Calculated properties

monoclinic ScInY2N4 (space group No. 12) by HSE06 → atomic volume 13.2 Å³/atom
MgZnP (space group C2/m) by HSE06 → calculated energy gap 0.43 eV
γ-InSe (space group R3m), -1% biaxial strain in the (0001) plane by r²SCAN+D3(BJ) → total energy per atom referenced to zero strain 1.680 meV per atom, mean biaxial stress (tension positive) -0.896 GPa
tetragonal Hg2TeSe (space group No. 115) by PBEsol (remark: metallic, and in good metals electrons carry most of the heat; the lattice part leaves out scattering by electrons, so may be too high) → average κL at 300 K 0.724 W m-1 K-1, lattice thermal conductivity κL along c at 300 K 0.669 W m-1 K-1, isotropic average of the lattice thermal conductivity tensor at 300 K in the absence of isotopic disorder 0.726 W m-1 K-1
tetragonal Sr4PbSe5 (space group No. 87) by SOGGA11 → hole effective mass (harmonic mean over directions) 0.446 mₑ
orthorhombic Li3Sc3Ag3Al2Ga (space group No. 44) by MACE-MPA-0 (machine-learned potential) → atomic volume 17.1 Å³/atom
LaMnPb (space group P4/nmm) by TM (remark: not the ground state) → atomic volume 26.3 Å³/atom
Ba2OsBiO6 (space group R-3), -1.5% uniaxial strain along [1-100] by PBEsol (remark: not the ground state; doubtful: the cells may differ in a second way, such as a distortion that only some of them made, so their differences needn't come from the stated change) → total energy per atom referenced to zero strain 0.132 meV per atom, uniaxial stress (+ tensile, − compressive) 0.480 GPa
monoclinic ZrTa3SiGe3Te4 (space group No. 8) by rVV10 → formation energy per atom -0.29 eV/atom
AsNO (space group I212121) by r²SCAN (remark: without LO-TO splitting) → ω_max(Γ) 991 1/cm
In3GaP3As (space group Pm), -1.5% biaxial strain in the (001) plane by r²SCAN50 → calculated energy gap 3.53 eV
hexagonal Hf2SiC (space group No. 194) by HSE06 → formation energy per atom -0.86 eV/atom
orthorhombic Cd2SnO4 (space group No. 55) by GW (G0W0 from r²SCAN) → calculated energy gap 1.72 eV
trigonal HfW2C3 (space group No. 164) by SevenNet-l3i5 (machine-learned potential) → K0 324 GPa
monoclinic RbKAgAs (space group No. 11) by HSE06 → formation energy per atom -0.43 eV/atom
rhombohedral Mo2Ru4AgAl (space group No. 166) by PBEsol → K0 266 GPa
triclinic ZnAl2SeTe3 (space group No. 1) by r²SCAN → static dielectric constant ε0 9.4
monoclinic Hf2TiSSe5 (space group No. 8) by rVV10 (remark: without LO-TO splitting) → ω_max(Γ) 282 1/cm
LiInS2 (space group R-3m) by MACE-MPA-0+D3(BJ) (machine-learned potential) → lowest optical-branch frequency at the BZ center (negative for an imaginary mode) 155.7 1/cm
Mg2CoSn (space group P63/mmc) by HSE06 → atomic volume 17.8 Å³/atom
cubic Ru4Cu3NiP4 (space group No. 215) by PBEsol → atomic volume 13.0 Å³/atom
AlAgSeS (space group P3m1) by AM05 → calculated energy gap 0.99 eV
ZrGa2-type TiAl2 by PBEsol (remark: without LO-TO splitting) → ω_max(Γ) 357 1/cm
rhombohedral InWN3 (space group No. 161) by r²SCAN → atomic volume 12.1 Å³/atom